Computed values

- MnAl2Si (P6_3/mmc), Zn_Al, substituted fraction x = 1/16: HISS density of states N(E) averaged over approximately E_F ± 0.4 eV 0.304 states/eV per atom
- FeSi2 (P4/mmm), Al substituting for Si, 1 in 36: optB88-vdW density of states N(E) averaged over approximately E_F ± 0.4 eV 0.393 states/eV per atom
- CaFeNiSi2 (I-4m2), Si_Fe^{×}, periodic cell with 45 atoms: r²SCAN+rVV10 density of states N(E) averaged over approximately E_F ± 0.4 eV 0.487 states/eV per atom
- D022 titanium trialuminide (I4/mmm): vdW-DF-cx density of states N(E) averaged over approximately E_F ± 0.4 eV 0.453 states/eV per atom
- D03 AlCu3, Bi on the Al site, Bi doping level: 25%: r²SCAN+SOC (remark: doubtful) density of states N(E) averaged over approximately E_F ± 0.4 eV 0.296 states/eV per atom
- molybdenum iron boride (P4/mbm): DFT (r2SCAN) density of states N(E) averaged over approximately E_F ± 0.4 eV 0.467 states/eV per atom, near-E_F spin polarization 3.76 %, largest on-site spin moment 2.228 μ_B
- Ti5NbCo6 (C2/m), Fe_Co (next to 5 Co, 2 Nb and 6 Ti), substituted fraction x = 1/12: BEEF-vdW density of states N(E) averaged over approximately E_F ± 0.4 eV 0.955 states/eV per atom
- AgZn2Ga (R3m): DFT (r2SCAN) density of states N(E) averaged over approximately E_F ± 0.4 eV 0.269 states/eV per atom
- Pd12Au3Sb (P4/mmm): r²SCAN+D3(BJ)-ATM density of states N(E) averaged over approximately E_F ± 0.4 eV 0.989 states/eV per atom
- ScCoTiSi2 (C2/m), neutral Ti-on-Si antisite (3-fold site), 30-atom cell: DFT (r2SCAN) density of states N(E) averaged over approximately E_F ± 0.4 eV 0.644 states/eV per atom
- Ti2RhNiSb2 (R3m), V_Ti^{×} (10-fold site), periodic cell with 24 atoms: WC density of states N(E) averaged over approximately E_F ± 0.4 eV 0.124 states/eV per atom
- Mg4Rh2AuCu (R-3m), V_Cu^{×}, periodic cell with 32 atoms: HSEsol density of states N(E) averaged over approximately E_F ± 0.4 eV 0.307 states/eV per atom
- Sr2Cu4GeAs3 (P-4m2): hybrid DFT (HSE06) density of states N(E) averaged over approximately E_F ± 0.4 eV 0.249 states/eV per atom
- La4AgZn3 (P4/mmm), Mg_Ag, substituted fraction x = 1/4: DFT (PBEsol) density of states N(E) averaged over approximately E_F ± 0.4 eV 0.947 states/eV per atom
- Ba4ZnAl (P4/mmm), neutral Zn vacancy, 24-atom cell: DFT (r2SCAN) density of states N(E) averaged over approximately E_F ± 0.4 eV 0.991 states/eV per atom
- HfTiSi2 (C2): LAK density of states N(E) averaged over approximately E_F ± 0.4 eV 0.358 states/eV per atom
- LuFe4Al8 (I4/mmm), neutral Al-on-Fe antisite, 26-atom cell: DFT (r2SCAN) density of states N(E) averaged over approximately E_F ± 0.4 eV 0.433 states/eV per atom, near-E_F spin polarization -30.56 %, M_tot per cell 11.54 μ_B, largest on-site spin moment 2.150 μ_B
- Ir6Zn5Ge (Cmmm): DFT (r2SCAN) density of states N(E) averaged over approximately E_F ± 0.4 eV 0.421 states/eV per atom
- Fe7Rh (Im-3m), Co_Rh, substituted fraction x = 1/4: DFT (PBEsol) density of states N(E) averaged over approximately E_F ± 0.4 eV 0.874 states/eV per atom, near-E_F spin polarization 19.42 %, M_tot per cell 71.28 μ_B, largest on-site spin moment 2.503 μ_B
- In4NAs2Sb (R3m), V_In^{×} (next to 1 As and 3 Sb), periodic cell with 32 atoms: r²SCAN+SOC density of states N(E) averaged over approximately E_F ± 0.4 eV 0.245 states/eV per atom
- zirconium monosulfide (P4/nmm), Au_Zr, substituted fraction x = 1/16: GFN1-xTB (tight binding) (remark: doubtful: it relaxed to a cell whose proportions differ from the given one's by over 8%) density of states N(E) averaged over approximately E_F ± 0.4 eV 3.205 states/eV per atom
- Hf2Zr2NbS10 (P-3m1), V_S^{×} (site 3 of 5), periodic cell with 45 atoms: DFT-LDA density of states N(E) averaged over approximately E_F ± 0.4 eV 0.355 states/eV per atom
- Sr3NbAl2O9 (P-3m1): r²SCAN-L density of states N(E) averaged over approximately E_F ± 0.4 eV 0.354 states/eV per atom
- Sc5Si3 (P63/mcm), Rh substituting for Sc (8-fold site), 1 in 20: AM05+U density of states N(E) averaged over approximately E_F ± 0.4 eV 0.705 states/eV per atom